Simulation summary

With r²SCAN, we obtain for Sr2MgAl in R3m, #160 a resistivity times mean free path, ρλ (in the basal plane) of 22.55 10⁻¹⁶ Ω m² and a resistivity times mean free path, ρλ (along c) of 17.57 10⁻¹⁶ Ω m².
With r²SCAN, we obtain for TaCo2Cu in P4/mmm, #123 a resistivity times mean free path, ρλ (in the basal plane) of 31.48 10⁻¹⁶ Ω m² and a resistivity times mean free path, ρλ (along c) of 38.30 10⁻¹⁶ Ω m².